## LaPt6B2 in R-3m, rhombohedral
DFT (r2SCAN) results
magnetization M: 0.00 Bohr magnetons per atom

## ScRuP in Pnma, orthorhombic
DFT (r2SCAN) results
magnetization M: 0.00 Bohr magnetons per atom

## Bi3In5O12 in Ia-3d, cubic
hybrid DFT (HSE06) results
magnetization M: 0.00 Bohr magnetons per atom

## ordered CaHg0.5Zn0.5Se2 in I-42m, tetragonal
DFT (r2SCAN) results
magnetization M: 0.00 Bohr magnetons per atom

## Ca2TiWO6 in P21/c
r²SCAN+U results
magnetization M: 0.00 Bohr magnetons per atom

## Ag6MgS4 in P42/nmc
r²SCAN+rVV10 results
magnetization M: 0.00 Bohr magnetons per atom

## TaMoB in P4/mbm, tetragonal
DFT (r2SCAN) results
magnetization M: 0.00 Bohr magnetons per atom

## ordered Hf0.875Zr0.125O2 in P1, triclinic
r²SCAN0 results
magnetization M: 0.00 Bohr magnetons per atom

## W5MnB18 in P3m1, trigonal
DFT (r2SCAN) results
magnetization M: 0.00 Bohr magnetons per atom

## Zr3Cu4Ge2 in P-62m, hexagonal
r²SCAN+rVV10 results
magnetization M: 0.00 Bohr magnetons per atom

## ZrFeAl in Imma, orthorhombic
DFT (r2SCAN) results
magnetization M: 0.47 Bohr magnetons per atom

## NaCa9Ti9TaSi10O50 in P1
r²SCAN+U results
magnetization M: 0.00 Bohr magnetons per atom

## Te17Se12 in P1
r²SCAN+rVV10 results
magnetization M: 0.00 Bohr magnetons per atom

## Mg2TiIr3 in Cmmm, orthorhombic
DFT (r2SCAN) results
magnetization M: 0.00 Bohr magnetons per atom

## Y2IrGe in Amm2
DFT (r2SCAN) results
magnetization M: 0.00 Bohr magnetons per atom

## Ca8La8Fe8Sn7AsO48 in P1, triclinic
r²SCAN+U results
remark: the magnetic order is undecided
magnetization M: 0.01 Bohr magnetons per atom

## BaZnO2 (barium zincate) in P3_121, trigonal
hybrid DFT (HSE06) results
magnetization M: 0.00 Bohr magnetons per atom

## Sr9Sn3N2 in P-3m1, trigonal
r²SCAN+rVV10 results
magnetization M: 0.06 Bohr magnetons per atom

## FeSb2 (iron diantimonide) in Pnnm, orthorhombic
DFT (r2SCAN) results
magnetization M: 0.14 Bohr magnetons per atom

## KTaWO6 in Ima2, orthorhombic
r²SCAN+rVV10 results
magnetization M: 0.00 Bohr magnetons per atom

## HfZr2N in C222_1, orthorhombic
DFT (r2SCAN) results
magnetization M: 0.00 Bohr magnetons per atom

## Sc6AsS3 in P21/m
DFT (r2SCAN) results
magnetization M: 0.00 Bohr magnetons per atom

## L21 Fe2TiGa
DFT (r2SCAN) results
magnetization M: 0.92 Bohr magnetons per atom

## michenerite (BiPdTe)
r²SCAN+rVV10 results
magnetization M: 0.00 Bohr magnetons per atom